r2SCAN gives the (001) surface of CuV (P4/nmm) a work function of 4.50 eV.